Task: estimate the PBEsol+D3(BJ) result for CuAgAl₂S₂Te₂ (P1) (P1 order with 58% unlike pairs) (remark: doubtful: it includes the strain energy of another functional's geometry).
Answer: formation energy per atom -0.45 eV/atom

Task: estimate the HSE result for intermetallic TiNb₂In (P4₂/mmc).
Answer: formation energy per atom -0.07 eV/atom

Q: What does RPA@r2SCAN give for intermetallic La₂Ir (R3̄m) (remark: doubtful: it includes the strain energy of another functional's geometry)?
A: The formation energy per atom is -0.46 eV/atom.

Task: estimate the GGA-PBEsol result for intermetallic Co₃Ag₄Cu (P2/m).
Answer: formation energy per atom 0.39 eV/atom